Simulation summary

Q: What does r²SCAN give for Zr2Cu3Ga in Fmmm?
A: The energy width ΔE of the hyperbolic window is 0.00 eV and the mean imaginary dielectric constant ε₂ due to interband transitions at wavelengths of 800 to 2500 nm is 34.

Task: estimate the r²SCAN result for Pd9BiSb2 in P4/mmm.
Answer: energy width ΔE of the hyperbolic window 0.00 eV and mean imaginary dielectric constant ε₂ due to interband transitions at wavelengths of 800 to 2500 nm 24

Q: What does r²SCAN give for monoclinic Au₄In₂Sr₃ in #12?
A: The energy width ΔE of the hyperbolic window is 0.00 eV and the mean imaginary dielectric constant ε₂ due to interband transitions at wavelengths of 800 to 2500 nm is 33.

Q: What does r²SCAN give for orthorhombic Cu₅SrZn₇ in #44?
A: The energy width ΔE of the hyperbolic window is 0.00 eV and the mean imaginary dielectric constant ε₂ due to interband transitions at wavelengths of 800 to 2500 nm is 59.

Task: estimate the r²SCAN result for tetragonal La₃Mg₄Y in #123.
Answer: energy width ΔE of the hyperbolic window 0.00 eV and mean imaginary dielectric constant ε₂ due to interband transitions at wavelengths of 800 to 2500 nm 34

Task: estimate the r²SCAN result for orthorhombic F₅O₂Zn₂ in #65.
Answer: energy width ΔE of the hyperbolic window 0.61 eV and mean imaginary dielectric constant ε₂ due to interband transitions at wavelengths of 800 to 2500 nm 2.8

Task: estimate the r²SCAN result for tetragonal BiInPd₂ in #123.
Answer: energy width ΔE of the hyperbolic window 0.00 eV and mean imaginary dielectric constant ε₂ due to interband transitions at wavelengths of 800 to 2500 nm 26

Q: What does r²SCAN give for RhPdZnIn in Pmmm?
A: The energy width ΔE of the hyperbolic window is 0.00 eV and the mean imaginary dielectric constant ε₂ due to interband transitions at wavelengths of 800 to 2500 nm is 31.

Q: What does r²SCAN give for orthorhombic AuCu₅La₆ in #71?
A: The energy width ΔE of the hyperbolic window is 0.00 eV and the mean imaginary dielectric constant ε₂ due to interband transitions at wavelengths of 800 to 2500 nm is 21.

Task: estimate the r²SCAN result for tetragonal Ge₂PdRhSr in #129.
Answer: energy width ΔE of the hyperbolic window 0.00 eV and mean imaginary dielectric constant ε₂ due to interband transitions at wavelengths of 800 to 2500 nm 32

Task: estimate the r2SCAN+rVV10 result for monoclinic PdPt₃Te₈ in #12.
Answer: energy width ΔE of the hyperbolic window 0.00 eV and mean imaginary dielectric constant ε₂ due to interband transitions at wavelengths of 800 to 2500 nm 42

Q: What does r²SCAN give for tetragonal Ag₂IrZn₅ in #139?
A: The energy width ΔE of the hyperbolic window is 0.00 eV and the mean imaginary dielectric constant ε₂ due to interband transitions at wavelengths of 800 to 2500 nm is 35.